Computed values

With PBEsol on HSE06 geometries, we obtain for a pair made of aluminum-site yttrium and aluminum-site calcium in α-alumina (charge 0, spin 1/2, about C1 symmetry, nucleus: O with 3 Al at 1.87 to 1.98 Å and 1 Ca at 2.47 Å, with the most spin) an isotropic hyperfine interaction with the oxygen-17 nucleus of -25.9 MHz, a ¹⁷O anisotropic HFCC A_aniso (A∥ = A_iso + 2A_aniso) of -72.6 MHz, a ¹⁷O NQCC of -6.35 MHz and an integrated spin magnetization in the atom's Voronoi volume of 0.460 electrons. With PBEsol on HSE06 geometries, we obtain for a pair made of hafnium-site tantalum and hafnium-site scandium in monoclinic hafnium oxide (charge +1, spin 1/2, about C1 symmetry, nucleus: O with 2 Hf at 2.03 to 2.11 Å and 1 Sc at 2.05 Å, 2.77 Å from the atom with the most spin) an isotropic hyperfine interaction with the oxygen-17 nucleus of -5.41 MHz, a ¹⁷O anisotropic HFCC A_aniso (A∥ = A_iso + 2A_aniso) of -10.6 MHz, a ¹⁷O NQCC of 1.01 MHz and an integrated spin magnetization in the atom's Voronoi volume of 0.069 electrons.